Computed values

r²SCAN gives a Ga atom (bonded to 4 O; 3.00 Å from the defect) at interstitial H (charge -1; as H on metal; nearest metals Zn at 1.7 Å, In at 1.8 Å, Ga at 3.0 Å, Zn at 3.0 Å and Ga at 3.5 Å) in amorphous InGaZnO4 cooled from the melt at 270 K/ps (remark: such values missed their lab check; a learned potential made the glass; usually not the lowest form at this charge) a ⁷¹Ga NMR quadrupolar coupling parameter C_Q of 11.9 MHz and a η (EFG) of 0.88.